rev-vdW-DF2 predicts that rhodium cluster (n = 2) on a monolayer WS2 support (unreacted with the surface) (remark: the same calculation in r2SCAN+rVV10 missed its lab check) has an energy of the heaped or upright form less the flat-lying form of 1.48 eV.
GGA-PBEsol predicts that 5-atom Ti cluster on the Ru(0001) surface (unreacted with the surface) (remark: the same calculation in r2SCAN+rVV10 missed its lab check) has an energy of the heaped or upright form less the flat-lying form of 3.69 eV.
r2SCAN+rVV10 predicts that a supported Cu6 cluster on the bare (10-10) facet of ZnO in the wurtzite (B4) structure (unreacted with the surface) (remark: this method missed its lab check) has an energy of the heaped or upright form less the flat-lying form of 0.21 eV.
HSE06+D3(BJ)//r2SCAN+rVV10 predicts that Ir_4 on low-temperature (α) cristobalite SiO2(101), 4.9 F·nm⁻² (unreacted with the surface) (remark: the same calculation in r2SCAN+rVV10 missed its lab check; rests on an intact structure that is metastable against reacting with the surface; the flat form isn't level) has an energy of the heaped or upright form less the flat-lying form of -1.16 eV.
r2SCAN+rVV10 gives a 2-atom Mo cluster on TiN(111) terminated by a complete F layer at the positions of the next N layer (unreacted with the surface) (remark: this method missed its lab check; rests on an intact structure that is metastable against reacting with the surface; an idealized termination) an energy of the heaped or upright form less the flat-lying form of 0.06 eV.
r2SCAN+rVV10 predicts that platinum cluster (n = 5) on a monolayer MoS2 support (unreacted with the surface) (remark: this method missed its lab check) has an energy of the heaped or upright form less the flat-lying form of -1.24 eV.
GGA-PBEsol gives 5-atom Cu cluster on the Ir(111) surface (unreacted with the surface) (remark: the same calculation in r2SCAN+rVV10 missed its lab check) an energy of the heaped or upright form less the flat-lying form of 0.85 eV.
GGA-PBEsol gives a 6-atom Bi cluster on bare monoclinic HfO2(-111) (unreacted with the surface) (remark: the same calculation in r2SCAN+rVV10 missed its lab check; the flat form isn't level) an energy of the heaped or upright form less the flat-lying form of -1.27 eV.
r2SCAN+rVV10 gives Ni_4 cluster on the clean NiAl(110) surface (unreacted with the surface) (remark: this method missed its lab check; a larger cell may hold a lower, longer shape) an energy of the heaped or upright form less the flat-lying form of 0.65 eV.
HSE06+D3(BJ)//r2SCAN+rVV10 predicts that a supported Rh_2 cluster on surface-fluorinated α-Al2O3(0001) carrying 15.3 bridge-bonded F atoms/nm² (unreacted with the surface) (remark: the same calculation in r2SCAN+rVV10 missed its lab check; the flat form isn't level) has an energy of the heaped or upright form less the flat-lying form of 0.02 eV.
r2SCAN+rVV10 gives a 2-atom W cluster adsorbed on Si(111) whose top Si atoms each carry one CH3 (unreacted with the surface) (remark: this method missed its lab check) an energy of the heaped or upright form less the flat-lying form of -0.05 eV.
GGA-PBEsol gives a 6-atom Rh cluster on β-Si3N4(10-10) with 4.5 NH2 and 4.5 NH per nm² (unreacted with the surface) (remark: the same calculation in r2SCAN+rVV10 missed its lab check; an atom lies within the surface; a lower flat form between the capping groups may have been missed) an energy of the heaped or upright form less the flat-lying form of -2.79 eV.
r2SCAN+rVV10 predicts that a 4-atom Rh cluster on bare MgO(100) (unreacted with the surface) (remark: this method missed its lab check) has an energy of the heaped or upright form less the flat-lying form of -0.31 eV.
GGA-PBEsol gives Ag_3 cluster on the clean GaAs(110) surface (unreacted with the surface) (remark: the same calculation in r2SCAN+rVV10 missed its lab check) an energy of the heaped or upright form less the flat-lying form of 1.27 eV.
RPBE predicts that a 2-atom Pt cluster on bare β-Mo2N(001) (unreacted with the surface) (remark: the same calculation in r2SCAN+rVV10 missed its lab check; rests on an intact structure that is metastable against reacting with the surface; the flat form may be barely stable, or a saddle) has an energy of the heaped or upright form less the flat-lying form of 0.69 eV.
rev-vdW-DF2 gives Al_5 cluster on the clean GaN(10-10) surface (unreacted with the surface) (remark: the same calculation in r2SCAN+rVV10 missed its lab check) an energy of the heaped or upright form less the flat-lying form of 1.18 eV.
r2SCAN+rVV10 predicts that a 3-atom Al cluster on a single sheet of h-BN (unreacted with the surface) (remark: this method missed its lab check) has an energy of the heaped or upright form less the flat-lying form of -0.05 eV.
RPBE gives Ag_3 cluster on bare TaN(100) with a distorted cubic structure of the substrate (unreacted with the surface) (remark: the same calculation in r2SCAN+rVV10 missed its lab check; a soft, vacancy-free slab, unlike the real crystal) an energy of the heaped or upright form less the flat-lying form of 0.34 eV.
r2SCAN+rVV10 predicts that a 5-atom iridium nucleus on the graphene surface (unreacted with the surface) (remark: this method missed its lab check; the flat form isn't level) has an energy of the heaped or upright form less the flat-lying form of -1.34 eV.
RPBE gives 5-atom In cluster on the Ta(110) surface (unreacted with the surface) (remark: the same calculation in r2SCAN+rVV10 missed its lab check) an energy of the heaped or upright form less the flat-lying form of 0.50 eV.
RPBE gives Mo_4 cluster on the clean ZrN(100) surface (unreacted with the surface) (remark: the same calculation in r2SCAN+rVV10 missed its lab check; the program warned about an electronic state) an energy of the heaped or upright form less the flat-lying form of 1.75 eV.
r2SCAN+rVV10 predicts that 5-atom Ru cluster on the Ag(111) surface (unreacted with the surface) (remark: this method missed its lab check; the program warned about an electronic state; its magnetic state differs between methods) has an energy of the heaped or upright form less the flat-lying form of -0.13 eV.
r2SCAN+rVV10 gives a 2-atom Au cluster on bare TaC(100) (unreacted with the surface) (remark: this method missed its lab check) an energy of the heaped or upright form less the flat-lying form of 0.66 eV.
HSE06+D3(BJ)//r2SCAN+rVV10 gives a 2-atom Ir cluster on monolayer MoTe2 (unreacted with the surface) (remark: the same calculation in r2SCAN+rVV10 missed its lab check; rests on an intact structure that is metastable against reacting with the surface) an energy of the heaped or upright form less the flat-lying form of 0.30 eV.
rev-vdW-DF2 predicts that Mo_6 cluster on the clean AlN(10-10) surface (unreacted with the surface) (remark: the same calculation in r2SCAN+rVV10 missed its lab check; a larger cell may hold a lower, longer shape; the program warned about an electronic state; the flat form isn't level) has an energy of the heaped or upright form less the flat-lying form of 0.68 eV.
r2SCAN+rVV10 gives 4-atom Al cluster on the Cu(100) surface (unreacted with the surface) (remark: this method missed its lab check; a larger cell may hold a lower, longer shape) an energy of the heaped or upright form less the flat-lying form of 1.87 eV.
RPBE gives a 6-atom Mo cluster on bare tetragonal W2N(001), of the β-Mo2N type (unreacted with the surface) (remark: the same calculation in r2SCAN+rVV10 missed its lab check; rests on an intact structure that is metastable against reacting with the surface; the surface is metastable, as it has a lower form) an energy of the heaped or upright form less the flat-lying form of -0.14 eV.
GGA-PBEsol predicts that molybdenum cluster (n = 2) on a monolayer MoSe2 support (unreacted with the surface) (remark: the same calculation in r2SCAN+rVV10 missed its lab check; rests on an intact structure that is metastable against reacting with the surface) has an energy of the heaped or upright form less the flat-lying form of 0.27 eV.
GGA-PBEsol gives a 4-atom Cu cluster on bare TiC(100) (unreacted with the surface) (remark: the same calculation in r2SCAN+rVV10 missed its lab check) an energy of the heaped or upright form less the flat-lying form of 0.54 eV.
r2SCAN+rVV10 predicts that Ir_6 cluster on the clean RuAl(110) surface (unreacted with the surface) (remark: this method missed its lab check; a larger cell may hold a lower, longer shape; the slab's magnetism may be an artefact) has an energy of the heaped or upright form less the flat-lying form of 1.29 eV.
rev-vdW-DF2 predicts that a 6-atom Cu nanocluster on the (100) face of Si0.5Ge0.5 (2×1 reconstruction, each dimer atom bearing one hydrogen atom) (unreacted with the surface) (remark: the same calculation in r2SCAN+rVV10 missed its lab check; a larger cell may hold a lower, longer shape; rests on an intact structure that is metastable against reacting with the surface; the flat form isn't level) has an energy of the heaped or upright form less the flat-lying form of -0.24 eV.
HSE06+D3(BJ)//r2SCAN+rVV10 gives Cu_4 on ML 1T-SnS2 (unreacted with the surface) (remark: the same calculation in r2SCAN+rVV10 missed its lab check; rests on an intact structure that is metastable against reacting with the surface; the flat form isn't level) an energy of the heaped or upright form less the flat-lying form of 0.31 eV.